Calculated properties

1. 2H-molybdenum(IV) sulfide, copper at the molybdenum position (Cu_Mo): r²SCAN+rVV10 with HSE06 band edges (remark: this method missed its lab check on levels) zero-phonon line (ZPL) for electron capture at q = 0 0.95 eV, Franck–Condon shift for electron capture at charge 0 0.03 eV, spectral width of the emission at room temperature (e⁻ capture, initial q = 0) 0.10 eV
2. AlSb (aluminum antimonide), carbon at the aluminum position (C_Al): DD-RSH-CAM (remark: this method missed its lab check on levels) ZPL (h⁺ capture at q = -1) 1.06 eV, d_FC (hole capture, initial charge state -1) 0.10 eV, ⟨ħω⟩ (h⁺ capture, initial q = -1) 35 meV, Huang–Rhys factor (lower bound) for hole capture in the -1 charge state 2.8, classical activation barrier to radiationless hole capture at a centre of charge -1 2.34 eV, free-to-bound emission peak (radiative hole capture, initial q = -1) 0.96 eV
3. cubic diamond (carbon), substitutional titanium impurity (Ti_C): HSE06 (remark: this method missed its lab check on levels) ZPL (h⁺ capture at q = -1) 4.12 eV, d_FC (hole capture, initial charge state -1) 0.22 eV, ⟨ħω⟩ (h⁺ capture, initial q = -1) 60 meV, classical activation barrier to radiationless hole capture at a centre of charge -1 17.30 eV, free-to-bound emission peak (radiative hole capture, initial q = -1) 3.90 eV, emission FWHM at room temperature for hole capture in charge state -1 0.30 eV
4. AlN (aluminum nitride), boron at the nitrogen position (B_N): DD-RSH-CAM ZPL (h⁺ capture at q = -1) 3.49 eV, d_FC (hole capture, initial charge state -1) 0.71 eV, ⟨ħω⟩ (h⁺ capture, initial q = -1) 75 meV, Huang–Rhys factor (lower bound) for hole capture in the -1 charge state 9.4, classical activation barrier to radiationless hole capture at a centre of charge -1 2.72 eV, free-to-bound emission peak (radiative hole capture, initial q = -1) 2.78 eV
5. 4H-silicon carbide, aluminum at an interstitial site (Al_i): r²SCAN with HSE06 band edges (remark: a lower state may be missing) ZPL (h⁺ capture at q = +1) 2.30 eV, d_FC (hole capture, initial charge state +1) 0.75 eV, ⟨ħω⟩ (h⁺ capture, initial q = +1) 51 meV, Huang–Rhys factor (lower bound) for hole capture in the +1 charge state 14.8, classical activation barrier to radiationless hole capture at a centre of charge +1 0.80 eV, emission FWHM at room temperature for hole capture in charge state +1 0.53 eV
6. zincblende cadmium(II) sulfide, tungsten at an interstitial site (W_i): r²SCAN with HSE06 band edges (remark: a lower state may be missing; an unsure finite-size correction) zero-phonon line (ZPL) for electron capture at q = +4 1.16 eV, Franck–Condon shift for electron capture at charge +4 0.34 eV, ⟨ħω⟩ (e⁻ capture, initial q = +4) 22 meV, lower limit of the Huang-Rhys parameter for electron capture at q = +4 15.8, classical activation energy for non-radiative electron capture by a centre of charge +4 0.48 eV, spectral width of the emission at room temperature (e⁻ capture, initial q = +4) 0.32 eV
7. CuAu-ordered GaAlAs2 (P-4m2), Bi on Al's site, an ordered alloy: HSE06 ZPL (h⁺ capture at q = 0) 0.98 eV, d_FC (hole capture, initial charge state 0) 0.13 eV, ⟨ħω⟩ (h⁺ capture, initial q = 0) 31 meV, Huang–Rhys factor (lower bound) for hole capture in the 0 charge state 4.1, classical activation barrier to radiationless hole capture at a centre of charge 0 1.43 eV, free-to-bound emission peak (radiative hole capture, initial q = 0) 0.85 eV
8. GaAl7N8 (No. 8), zinc at the gallium position (Zn_Ga), an ordered alloy: r²SCAN with HSE06 band edges + a polaron self-interaction correction (remark: this method missed its lab check on levels) zero-phonon line (ZPL) for electron capture at q = 0 3.98 eV, Franck–Condon shift for electron capture at charge 0 0.53 eV, ⟨ħω⟩ (e⁻ capture, initial q = 0) 76 meV, lower limit of the Huang-Rhys parameter for electron capture at q = 0 6.9, classical activation energy for non-radiative electron capture by a centre of charge 0 5.65 eV, spectral width of the emission at room temperature (e⁻ capture, initial q = 0) 0.50 eV
9. quartz-type germanium oxide, tin at the germanium position (Sn_Ge): HSE06 zero-phonon line (ZPL) for electron capture at q = +1 5.55 eV, Franck–Condon shift for electron capture at charge +1 1.58 eV, ⟨ħω⟩ (e⁻ capture, initial q = +1) 50 meV, lower limit of the Huang-Rhys parameter for electron capture at q = +1 31.5, classical activation energy for non-radiative electron capture by a centre of charge +1 2.49 eV, emission maximum assuming radiative electron capture by a center of charge +1 3.97 eV
10. B-tantalum(V) oxide, hydrogen at the oxygen position (H_O), on the 8f site with 2 Ta neighbours at a mean 1.92 Å: DD-RSH-CAM (remark: this method missed its lab check on levels) ZPL (h⁺ capture at q = 0) 5.00 eV, d_FC (hole capture, initial charge state 0) 0.91 eV, ⟨ħω⟩ (h⁺ capture, initial q = 0) 95 meV, Huang–Rhys factor (lower bound) for hole capture in the 0 charge state 9.6, classical activation barrier to radiationless hole capture at a centre of charge 0 4.57 eV, free-to-bound emission peak (radiative hole capture, initial q = 0) 4.09 eV
11. Si2CN4 (Aea2), interstitial Mg: DD-RSH-CAM (remark: a lower state may be missing; the carriers may be the host's own; this method missed its lab check on levels) ZPL (h⁺ capture at q = +1) 4.15 eV, d_FC (hole capture, initial charge state +1) 2.38 eV, ⟨ħω⟩ (h⁺ capture, initial q = +1) 111 meV, Huang–Rhys factor (lower bound) for hole capture in the +1 charge state 21.5, classical activation barrier to radiationless hole capture at a centre of charge +1 0.33 eV, free-to-bound emission peak (radiative hole capture, initial q = +1) 1.77 eV
12. normal spinel magnesium aluminum oxide, sodium at the aluminum position (Na_Al): r²SCAN with HSE06 band edges + a polaron self-interaction correction zero-phonon line (ZPL) for electron capture at q = -1 4.52 eV, Franck–Condon shift for electron capture at charge -1 1.22 eV, ⟨ħω⟩ (e⁻ capture, initial q = -1) 76 meV, lower limit of the Huang-Rhys parameter for electron capture at q = -1 16.2, classical activation energy for non-radiative electron capture by a centre of charge -1 2.23 eV, spectral width of the emission at room temperature (e⁻ capture, initial q = -1) 0.75 eV
13. cubic yttrium(III) oxide (No. 206), silicon at the oxygen position (Si_O): DD-RSH-CAM ZPL (h⁺ capture at q = +4) 3.63 eV, d_FC (hole capture, initial charge state +4) 3.22 eV
14. Aurivillius-phase SBT (No. 36), gallium at the bismuth position (Ga_Bi): r²SCAN with HSE06 band edges (remark: a lower state may be missing) ZPL (h⁺ capture at q = -2) 3.27 eV, d_FC (hole capture, initial charge state -2) 1.72 eV, ⟨ħω⟩ (h⁺ capture, initial q = -2) 38 meV, Huang–Rhys factor (lower bound) for hole capture in the -2 charge state 45.3, classical activation barrier to radiationless hole capture at a centre of charge -2 0.35 eV, emission FWHM at room temperature for hole capture in charge state -2 0.76 eV
15. 2H-tungsten diselenide, carbon at the selenium position (C_Se): r²SCAN+rVV10 with HSE06 band edges ZPL (h⁺ capture at q = -1) 0.81 eV, d_FC (hole capture, initial charge state -1) 0.05 eV, emission FWHM at room temperature for hole capture in charge state -1 0.12 eV
16. ferroelectric LiNbO3 (R3c), In on Nb's site: DD-RSH-CAM (remark: a charge may not be stable) zero-phonon line (ZPL) for electron capture at q = -1 4.04 eV, Franck–Condon shift for electron capture at charge -1 1.80 eV, ⟨ħω⟩ (e⁻ capture, initial q = -1) 54 meV, lower limit of the Huang-Rhys parameter for electron capture at q = -1 33.5, classical activation energy for non-radiative electron capture by a centre of charge -1 0.70 eV, emission maximum assuming radiative electron capture by a center of charge -1 2.24 eV
17. Dy2O3 (Ia-3), Cl on O's site: HSE06 (remark: a lower state may be missing; this method missed its lab check on levels) ZPL (h⁺ capture at q = 0) 4.76 eV, d_FC (hole capture, initial charge state 0) 1.09 eV, ⟨ħω⟩ (h⁺ capture, initial q = 0) 48 meV, Huang–Rhys factor (lower bound) for hole capture in the 0 charge state 22.8, classical activation barrier to radiationless hole capture at a centre of charge 0 3.07 eV, free-to-bound emission peak (radiative hole capture, initial q = 0) 3.67 eV
18. HfZrO4 (HZO) (No. 2), carbon at an interstitial site (C_i), an ordered alloy: r²SCAN with HSE06 band edges (remark: a lower state may be missing; a charge may not be stable) ZPL (h⁺ capture at q = +1) 3.35 eV, d_FC (hole capture, initial charge state +1) 1.50 eV, ⟨ħω⟩ (h⁺ capture, initial q = +1) 76 meV, Huang–Rhys factor (lower bound) for hole capture in the +1 charge state 19.8, classical activation barrier to radiationless hole capture at a centre of charge +1 0.57 eV, emission FWHM at room temperature for hole capture in charge state +1 0.84 eV
19. ScAl7N8 (No. 8), hydrogen at the nitrogen position (H_N), an ordered alloy, on the 4b site with 3 Al + 1 Sc neighbours at a mean 1.91 Å: DD-RSH-CAM (remark: a charge may not be stable) ZPL (h⁺ capture at q = +1) 3.43 eV, d_FC (hole capture, initial charge state +1) 1.35 eV, ⟨ħω⟩ (h⁺ capture, initial q = +1) 72 meV, Huang–Rhys factor (lower bound) for hole capture in the +1 charge state 18.6, classical activation barrier to radiationless hole capture at a centre of charge +1 0.81 eV, free-to-bound emission peak (radiative hole capture, initial q = +1) 2.08 eV
20. tetragonal PbTiO3 (P4mm), In on Pb's site: r²SCAN with HSE06 band edges (remark: this method missed its lab check on levels) ZPL (h⁺ capture at q = -1) 1.94 eV, d_FC (hole capture, initial charge state -1) 1.07 eV, ⟨ħω⟩ (h⁺ capture, initial q = -1) 35 meV, Huang–Rhys factor (lower bound) for hole capture in the -1 charge state 30.4, classical activation barrier to radiationless hole capture at a centre of charge -1 0.18 eV, emission FWHM at room temperature for hole capture in charge state -1 0.59 eV
21. monoclinic HfO2 (P21/c), Ti on Hf's site: DD-RSH-CAM (remark: this method missed its lab check on levels) ZPL (h⁺ capture at q = -1) 4.13 eV, d_FC (hole capture, initial charge state -1) 1.13 eV, ⟨ħω⟩ (h⁺ capture, initial q = -1) 76 meV, Huang–Rhys factor (lower bound) for hole capture in the -1 charge state 14.9, classical activation barrier to radiationless hole capture at a centre of charge -1 1.97 eV, free-to-bound emission peak (radiative hole capture, initial q = -1) 2.99 eV
22. AlAs (aluminum arsenide), lead at the aluminum position (Pb_Al): DD-RSH-CAM (remark: a lower state may be missing; this method missed its lab check on levels) ZPL (h⁺ capture at q = 0) 1.72 eV, d_FC (hole capture, initial charge state 0) 0.21 eV, ⟨ħω⟩ (h⁺ capture, initial q = 0) 35 meV, Huang–Rhys factor (lower bound) for hole capture in the 0 charge state 5.9, classical activation barrier to radiationless hole capture at a centre of charge 0 2.78 eV, free-to-bound emission peak (radiative hole capture, initial q = 0) 1.52 eV
23. zinc-blende GaP (F-43m), interstitial W: DD-RSH-CAM (remark: a lower state may be missing; this method missed its lab check on levels) zero-phonon line (ZPL) for electron capture at q = +1 1.17 eV, Franck–Condon shift for electron capture at charge +1 0.17 eV, ⟨ħω⟩ (e⁻ capture, initial q = +1) 28 meV, lower limit of the Huang-Rhys parameter for electron capture at q = +1 6.0, classical activation energy for non-radiative electron capture by a centre of charge +1 1.46 eV, emission maximum assuming radiative electron capture by a center of charge +1 1.00 eV
24. 1T-HfS2 (P-3m1), C on S's site: r²SCAN+rVV10 with HSE06 band edges zero-phonon line (ZPL) for electron capture at q = +1 1.07 eV, Franck–Condon shift for electron capture at charge +1 0.49 eV, ⟨ħω⟩ (e⁻ capture, initial q = +1) 37 meV, lower limit of the Huang-Rhys parameter for electron capture at q = +1 13.3, classical activation energy for non-radiative electron capture by a centre of charge +1 0.17 eV, spectral width of the emission at room temperature (e⁻ capture, initial q = +1) 0.40 eV